Calculated properties

## gaseous InCl2(OEt), name: dichloro(ethoxo)indium
binary-encounter-Bethe (BEB) theory on G0W0 levels//ωB97X-D3(BJ) results
remark: not checked against measurements
σ_ion (total, electron impact, 12 eV): 0.226 Å²
σ_ion (total, electron impact, 15 eV): 2.21 Å²
σ_ion (total, electron impact, 20 eV): 6.25 Å²
σ_ion (total, electron impact, 30 eV): 11.9 Å²
σ_ion (total, electron impact, 50 eV): 16.8 Å²
σ_ion (total, electron impact, 70 eV): 17.9 Å²

## single Sb atom adsorbed at a close-packed step of Cu(100)
RPBE results
remark: the same calculation in r2SCAN+rVV10 missed its lab check on barriers
hop barrier on the terrace at the top of the step: 0.636 eV
diffusion barrier for hopping along the lower step edge: 0.268 eV
downhill hopping barrier across the step, from the upper edge: 1.053 eV
excess energy of the hop-down transition state over the terrace-hop transition state: 0.359 eV
Eex for descent of the step (from the upper edge): 0.530 eV
Ehrlich–Schwoebel barrier for exchange (step-descent saddle energy minus terrace saddle energy): -0.164 eV

## cubic Y2O3 in Ia-3, vanadium (V, which isn't a vacancy) on Y's site, on the Y site with 6 O neighbours at a mean 2.28 Å, net spin 1 μB at charge +1 and 2 μB at charge 0
DFT (r2SCAN) results
remark: the host also self-traps holes; such energies were too low in their lab check
vertical emission energy for radiative hole capture at charge state 0: 1.18 eV
optical ionization energy (vertical) for hole detrapping from charge +1: 3.31 eV

## AlH3(N(CH3)3) adsorbed on Al/Rh-terminated RhAl(110) precovered with 5.9 Cl per nm², cell cross-section 1.01 nm^2
r²SCAN+rVV10//rev-vdW-DF2 results
remark: the same calculation in rev-vdW-DF2 missed its lab check on clean surfaces; the layer rearranges into a higher form than its reference, and a lower one may exist; it may split as it lands
ΔΔE_ads vs. clean surface (positive = weaker binding): 0.43 eV

## non-crystalline Ga-Zn oxide of metal composition Ga:Zn = 5:1, O atom (bonded to 2 Ga and 1 Zn; 2.81 Å from the defect) at interstitial H (charge -1; as H on metal; nearest metals Ga at 1.5 Å, Zn at 2.1 Å, Ga at 2.5 Å, Ga at 2.8 Å and Ga at 2.9 Å)
DFT (r2SCAN) results
remark: not checked against measurements; a learned potential made the glass; usually not the lowest form at this charge; without the cell's charged background, about 0.2 eV higher per unit of positive charge; with the core hole its sign may differ
O 1s XPS binding energy shift (initial-state approximation) referenced to the mean of all O sites in the defect-free film: -0.45 eV
initial-state O 1s core-level shift (CLS) from the same atom's binding energy in the pristine structure: -0.04 eV

## bare InP(110), I atom (in H2ISi; bonded to Si, and to In of the surface) of reacted SiH2I2 (split into H2ISi (on In and P) and I (on In)), coverage 0.68 per nm²
r²SCAN on r²SCAN+rVV10 geometries results
remark: other products may be lower
ground-state Bader charge of I: -0.50 e
Bader charge on I in the core-hole state, including the charge of the hole: 0.09 e
core-hole-induced increase in the adsorbate's Bader electron count (overestimates CT): 0.34

## IrF* → Ir* + F* on Ir(100)
RPBE//rev-vdW-DF2 results
remark: this method puts whole depositions too far uphill
reaction energy at infinite separation of the adsorbed species: 1.21 eV

## reactant complex of the gas-phase ligand exchange YCp3 + AlCl3 → YCp2Cl + AlCpCl2, S = 0
PBE0-D3(BJ)//ωB97X-D3(BJ) results
remark: not checked against measurements
enthalpy change from the free reactants at 298 K: -95.2 kJ/mol

## bare monoclinic ZrO2(-111), C atom (bonded to 3 H and C; one of 4 alike) of intact adsorbed Si(OEt)4, coverage 0.75 per nm²
r²SCAN+rVV10 results
C–H bond length: 1.09 Å
d(C–C): 1.51 Å
height above the topmost non-hydrogen atom of the adsorbate-free surface: 2.3 Å

## bare Si0.5Ge0.5(100) in the p(2×2) buckled-dimer reconstruction, Hf atom (bonded to 4 N, and to 2 Ge of the surface) of intact adsorbed Hf(NMe2)4, adsorption density 0.82 nm⁻²
r²SCAN+rVV10 results
remark: one random arrangement of the alloy; a bond of the surface opens
minimum Hf–N bond length: 2.04 Å
distance from Hf to its farthest bonded N neighbor: 2.36 Å
shortest adsorbate–surface Hf–Ge distance: 2.98 Å
max. Hf-Ge bond length (adsorbate-substrate): 3.04 Å
height above the topmost non-hydrogen atom of the adsorbate-free surface: 1.8 Å

## amorphous SiO2 film on amorphous InGaZnO4, Zn atom (bonded to 4 O at 1.88 to 2.05 Å; 2.5 Å from the defect's centre; 0.6 Å into the amorphous InGaZnO4 from the interface) at interstitial H (charge +1; 0.6 Å into the amorphous SiO2 from the interface) in a stack
PBEsol ΔSCF on HSE06 geometries results
remark: atoms' shifts narrowly missed their lab check; one small model of the interface
zinc 2p binding energy minus its average over the interior of the amorphous InGaZnO4 lacking the defect: 0.92 eV
zinc 2p chemical shift excluding final-state screening, referred to the average photoemission line inside the amorphous InGaZnO4 film without the defect: 0.67 eV
Zn 2p final-state shift, referenced to the mean peak position in the interior of the pristine amorphous InGaZnO4: 0.25 eV

## interstitial O near the interface of Hf0.5Zr0.5O2/SiO2 on Si(001), 1.5 Å into the amorphous SiO2 from interface 3, the second interface of SiO2 with Hf0.5Zr0.5O2, bonded to 1 O + 1 Si at charge 0, bonded to 2 Si at charge -2, Fermi level at the VBM of Si, against O2 molecules
hybrid DFT (HSE06) results
remark: one site in one model; not converged with the cell's size; not checked against measurements
formation energy, charge state -1: 0.76 eV
formation energy, charge state -2: -0.51 eV

## the reaction Hf(CH3O)(MeCp)2(NH)* → Hf(MeCp)2(NH)* + CH3O* on Hf/N-terminated HfN(100)
harmonic transition-state theory on rev-vdW-DF2 results
remark: this method missed its lab check on barriers; the barrier may be too low, as DFT didn't follow the whole path
log10 k_fwd (s⁻¹) at 200 °C: -1.0
log10 k_fwd (s⁻¹) at 300 °C: 1.4
log10 k_fwd (s⁻¹) at 400 °C: 3.1

## reaction Cu(P(CH3)3)(acac)* → Cu(CH3C(O)CHC(CH2)O)(P(CH3)3)* + H* on Al-terminated θ-CuAl2(001) precovered with 15.9 Al per nm², 1.83 nm² cell, acac: acetylacetonate
harmonic transition-state theory on rev-vdW-DF2 results
remark: this method missed its lab check on clean surfaces' barriers; the surface itself rearranges; may be too fast, as any rise to the separated fragments isn't counted
log10 of the reaction probability per incident gas molecule at 300 °C: 0.0

## near-interface Ga_As in an Al2O3/GaAs(001) stack with an As-terminated GaAs surface, 9.4 Å into the GaAs from interface 2, the lower As-terminated (001) face of GaAs against Al2O3, at a site bonded to 4 Ga
DFT (r2SCAN) results
remark: one site in one model; not converged with the cell's size; the same calculation in HSE06 missed its lab check
U_eff = E(q+1) + E(q−1) − 2E(q) at q = 0: 0.35 eV
U_eff = E(q+1) + E(q−1) − 2E(q) at q = -1: 0.35 eV

## H3O⁺-mediated V–O bond hydrolysis in VO(OH)2–OVO(OH)2 (V2O5 cluster model) in aqueous solution, reactants plus 3 explicit H2O, etchant conc. 1 M, hydrolysis route
PBE0-D3(BJ)/SMD//B3LYP-D4 results
remark: this method missed its lab check; the metal has fewer neighbors than in many solids, so may react far more easily than its film; the metal may hold too few waters; ωB97M-V's barriers on metals are below measured ones; forms with a further bridge, which can be much lower, were left out
log10(k_Eyring/s⁻¹) per bond at 25 °C with 1 mol/L etchant: -0.7

## dissociation of adsorbed SiH3N(CH3)2 into adsorbed SiH2N(CH3)2 and adsorbed H on Si-terminated MnP-type RhSi(011) (axes b < a < c) precovered with 12.6 Si atoms/nm², cell cross-section 1.58 nm^2
rev-vdW-DF2 results
remark: the search may have missed a lower arrangement of the layer
dTS(Si-H), breaking bond: 1.62 Å
rigid-slab imaginary frequency at the first-order saddle point, given as a positive number: 159 cm-1
net QTAIM charge on the adsorbate in the transition state: -0.37 e
zero-point energy correction to the forward activation energy: -0.08 eV

## the reaction Al(N(CH3)2)I* → Al(N(CH3)2)* + I* on Al-terminated D023-ZrAl3(110)
harmonic transition-state theory on rev-vdW-DF2 results
remark: this method missed its lab check on barriers
log10 k_fwd (s⁻¹) at 200 °C: 8.3
log10 k_fwd (s⁻¹) at 300 °C: 9.1
log10 k_fwd (s⁻¹) at 400 °C: 9.6
lg(k_rev/s⁻¹) at 300 °C, site-normalised, unit coverages: 11.9

## NiSi in Pnma, Sc on Ni's site, rich limits set by the pure elements or spontaneous vacancies, ignoring other compounds
PBEsol on r²SCAN geometries results
remark: not checked against measurements
dissolution energy of Sc from bulk Sc (Ni-rich): 2.16 eV
dissolution energy of Sc from bulk Sc (Si-rich): 0.98 eV

## Ga2O3 in the amorphous state, O atom (bonded to 3 Ga; 2.92 Å from the defect) at interstitial H (charge -1; as H on metal; nearest metals Ga at 1.5 Å, Ga at 2.6 Å, Ga at 2.6 Å, Ga at 2.7 Å and Ga at 3.4 Å)
LAK on r²SCAN geometries results
remark: such values missed their lab check; a learned potential made the glass; usually not the lowest form at this charge
C_Q (e²qQ/h) of ¹⁷O: 4.74 MHz

## HfO2 in Pca21, titanium–silicon defect pair (TiHf–SiHf), charge +1, spin 1/2, about C1 symmetry, nucleus: Hf with 7 O at 2.00 to 2.47 Å, 2.47 Å from the atom with the most spin
hybrid DFT (HSE06) results
remark: a lower, rearranged state exists; the electron may be partly the host's own; the isotropic part lacks core polarization
A_iso(¹⁷⁷Hf): -5.15 MHz
dipolar ¹⁷⁷Hf hyperfine coupling constant T (A∥ = a_iso + 2T): -0.09 MHz

## reaction TaH3Cp2(g) + 2 SiH4(g) → TaSi2(s) + 2 CpH(g) + 9/2 H2(g)
optB88-vdW//rev-vdW-DF2 results
remark: this method missed its lab check, putting depositions too far uphill
ΔE_elec of reaction: -0.27 eV
reaction free energy ΔG(T = 200 °C, pi = 1 bar for each gas): -2.40 eV
reaction free energy ΔG(T = 300 °C, pi = 1 bar for each gas): -2.83 eV
reaction free energy ΔG(T = 400 °C, pi = 1 bar for each gas): -3.27 eV

## alpha-Al2O3, scandium incorporated on the aluminum sublattice (ScAl), net magnetization 1 μB (q = +1), 0 μB (q = 0)
DD-r²SCAN results
remark: such values missed their lab check
effective phonon frequency ħΩ for charge state +1 in the +1/0 configuration coordinate diagram: 54 meV
Franck–Condon relaxation energy in charge state 0 after a vertical transition from charge state +1: 1.89 eV
Huang–Rhys factor on the q = 0 potential energy surface, starting from the q = +1 structure: 28
effective phonon frequency ħΩ for charge state 0 in the +1/0 configuration coordinate diagram: 61 meV
PL band width W(0 K) for electron capture by the +1 state: 0.83 eV

## gaseous Ge(dmae)2, name: bis(2-dimethylaminoethoxo)germanium
PBE0-D3(BJ)//ωB97X-D3(BJ) results
remark: not checked against measurements
vertical ionisation energy (VIE): 6.97 eV
adiabatic IP: 6.32 eV

## amorphous Ga-Zn oxide (Ga:Zn = 1:1), O atom (of a hydroxyl; neighbours Ga at 1.86 Å (which has 4 O), Zn at 1.97 Å (4 O); H at 0.986 Å; 0.99 Å from the defect) at interstitial H (charge +1; as a hydroxyl; nearest metals Ga at 2.4 Å, Zn at 2.4 Å, Ga at 2.7 Å, Ga at 2.7 Å and Zn at 2.9 Å)
DFT (r2SCAN) results
remark: such values missed their lab check; a learned potential made the glass; includes a lasting rearrangement of the glass
C_Q (e²qQ/h) of ¹⁷O: 7.22 MHz
ηQ: 0.55

## Ta atom inserted into amorphous Si3N4, EF at midgap
r²SCAN+rVV10 on r²SCAN geometries results
remark: not checked against measurements; a learned potential made the glass; the guest binds to a flaw of the glass in some cells
q of the most stable charge state: 1 e

## α-cristobalite SiO2(101) with a single-silanol density of 4.9 nm⁻², band of the twist of CH2 bonded to C and O (the higher in wavenumber of 2 such; one mode per cell) at the reacting site after the step O-HfCl3* + glycol → O-HfCl2(OCH2CH2OH)* + HCl (earlier: HfCl4 binds at O-H and loses Cl as HCl), supercell cross-section 1.6 nm²
DFT (PBEsol) results
remark: not checked against measurements; another conformer than in r2SCAN+rVV10; the product may have lower forms; rough, from few k-points
sum of the two in-plane components of the infrared intensity per cell: 25 km/mol

## amorphous In-Ga-Zn-O (In:Ga:Zn = 1:3:2), H on metal at interstitial H (charge -1)
LAK on r²SCAN geometries results
remark: such values missed their lab check, which had only other elements; a learned potential made the glass; some sites aren't minima in HSE06; some sites include a lasting rearrangement of the glass; most sites probably have a lower form
⟨abs(C_Q)⟩ of ²H over 9 sites bonded to 1 In and 1 Zn: 0.052 MHz
²H NQCC magnitude abs(C_Q), averaged over the 4 sites where it is bonded to 2 Zn: 0.068 MHz

## gaseous EtOH, name: ethanol
binary-encounter-Bethe (BEB) theory on G0W0 levels//ωB97X-D3(BJ) results
remark: not checked against measurements
σ_ion (total, electron impact, 100 eV): 7.80 Å²
σ_ion (total, electron impact, 200 eV): 6.35 Å²
σ_ion (total, electron impact, 500 eV): 3.80 Å²
σ_ion (total, electron impact, 1000 eV): 2.32 Å²

## Fe substituting for Mo adjacent to V_Se in free-standing monolayer 2H-MoSe2
r²SCAN+rVV10 results
thermodynamically stable charge state with the Fermi level at mid-gap: 0.00 e

## BiSbTe3 in P2/m, copper incorporated on the antimony sublattice (CuSb), ordered alloy, at the chemical-potential limit that minimizes the defect formation energy, μ_Cu = -0.14 eV and μ_Sb = -0.33 eV referenced to the elements
r²SCAN+rVV10 with HSE06 band edges results
remark: an unsure finite-size correction; not checked against measurements
formation energy in the -2 charge state with the Fermi level at the valence band maximum: 0.85 eV
E_form (EF at midgap): 0.25 eV

## Co in P63/mmc, in shear on (11-20) along [0001], other stresses relaxed
DFT (PBEsol) results
G (small strain): 113 GPa